Q: What does r2SCAN+rVV10 give for one He atom in borosilicate glass (BSG) with 4 B atoms per 15 Si atoms (Si<sub>30</sub>B<sub>8</sub>O<sub>72</sub> cell) (at one cell's lowest site, centred 3.18 Å from the nearest atom of the undisturbed glass, closest contact He to O 3.19 Å, at rest) (remark: the glass is a bond-switching model)?
A: The QTAIM charge of He is -0.01 e, the maximum host-atom displacement is 0.01 Å and the strain energy of the glass network is 0.00 eV.

Q: What does r²SCAN give for migration of the helium interstitial in TiSi<sub>2</sub> (titanium disilicide) in Cmcm (at the highest saddle for diffusion in three dimensions, He next to 4 Si and 1 Ti)?
A: The net Bader charge of helium is -0.19 e and the volume of the He atom's Bader basin is 4.0 Å³.

Q: What does r²SCAN give for an extra He atom in amorphous Ti37Al27C36 (in one cell, at the highest saddle of the easiest endless path, with nearby atoms Al 2.14, Al 2.15, Al 2.20, C 2.24, C 2.35, Ti 2.51, Ti 2.53, Ti 2.95, Ti 3.17, Ti 3.20 Å away) (remark: a learned potential made the glass)?
A: The QTAIM charge on He is -0.16 e, the approximate partial atomic volume of helium is 9.9 Å³ and the displacement of the most displaced host atom (Ti) is 0.60 Å.

Task: estimate the r²SCAN result for an interstitial helium atom in Mo<sub>3</sub>Si (trimolybdenum silicide) in Pm-3n (another low site, He next to 3 Mo and 1 Si, 1.66 Å from the nearest ideal Si site).
Answer: net Bader charge of helium -0.18 e and volume of the He atom's Bader basin 3.4 Å³

Task: estimate the r2SCAN+rVV10 result for one He atom in amorphous MgAl2O4 (at one cell's lowest site, centred 2.4 Å from the nearest atom of the undisturbed glass, closest contact He to O 2.46 Å, at rest) (remark: a learned potential made the glass).
Answer: QTAIM charge of He -0.04 e, maximum host-atom displacement 0.06 Å and strain energy of the glass network 0.02 eV